{"compound": "Y2Si3", "space_group": "Imm2", "method": "PBEsol", "volume [Å^3/atom]": 20.7}
{"compound": "delta-Sb2Te", "system": "under biaxial strain of +3% in the (0001) plane", "method": "r2SCAN+rVV10", "volume [Å^3/atom]": 32.6}
{"compound": "BeCd2Se3", "space_group": "Cc", "method": "PET-OMat-S (machine-learned potential)", "volume [Å^3/atom]": 24.9}
{"compound": "Ba6Sr2MgCa3", "space_group": "Imm2", "system": "-0.75% uniaxial strain along [100]", "method": "PET-MAD-S 1.6 (machine-learned potential)", "volume [Å^3/atom]": 52.3}
{"compound": "InAl3P4", "space_group": "Pmm2", "method": "PBEsol", "volume [Å^3/atom]": 21.6}
{"compound": "Ti2Co3NiAl6", "space_group": "I4mm", "system": "at a pressure of 1.5 GPa", "method": "HISS", "volume [Å^3/atom]": 12.5}
{"compound": "Cu2TlAlOSe3", "space_group": "P1", "method": "r2SCAN", "volume [Å^3/atom]": 20.4}
{"compound": "InAl2P3", "space_group": "I-4m2", "system": "at 4 GPa", "method": "GFN1-xTB (tight binding)", "volume [Å^3/atom]": 21.9}
{"compound": "Mg2CdZn2O5", "space_group": "I-4m2", "method": "HISS", "volume [Å^3/atom]": 12.5}
{"compound": "NiAl5", "space_group": "I4/mcm", "method": "r2SCAN+rVV10", "volume [Å^3/atom]": 15.4}
{"compound": "Ta4VN5", "space_group": "P-6m2", "method": "LDA", "volume [Å^3/atom]": 10.1}
{"compound": "BaCa3CdTe5", "space_group": "Cm", "method": "r2SCAN", "volume [Å^3/atom]": 34.1}
{"compound": "InGaAlN3", "space_group": "P3m1", "method": "r2SCAN", "volume [Å^3/atom]": 12.4}
{"compound": "Ag2GaBO4", "space_group": "I-4", "method": "PBEsol", "volume [Å^3/atom]": 11.1}
{"compound": "V3Ni", "space_group": "Pm-3n", "method": "r2SCAN+rVV10", "volume [Å^3/atom]": 12.4}
{"compound": "CaCo2SiSb", "space_group": "I4mm", "system": "under biaxial strain of +1.2% in the (001) plane", "method": "HSE06", "volume [Å^3/atom]": 17.0}
{"compound": "HfAuZn2", "space_group": "Fm-3m", "method": "r2SCAN", "volume [Å^3/atom]": 16.2}
{"compound": "InGaAlSbP4", "space_group": "Pm", "method": "WC", "volume [Å^3/atom]": 22.9}
{"compound": "B2 strontium telluride", "method": "r2SCAN", "volume [Å^3/atom]": 33.9}
{"compound": "SrRhCoAs2", "space_group": "I-4m2", "method": "r2SCAN", "volume [Å^3/atom]": 19.0}
{"compound": "In2BSb3", "space_group": "P3m1", "method": "r2SCAN", "volume [Å^3/atom]": 29.4}
{"compound": "WC-type HfS", "space_group": "P-6m2", "system": "+2.4% biaxial strain in the (11-20) plane", "method": "mBEEF", "volume [Å^3/atom]": 17.2}
{"compound": "La4ZnIn", "space_group": "P4/mmm", "method": "PET-MAD-S 1.6 (machine-learned potential)", "volume [Å^3/atom]": 31.2}
{"compound": "BaPtTe", "space_group": "I41md", "method": "PBEsol", "volume [Å^3/atom]": 28.1}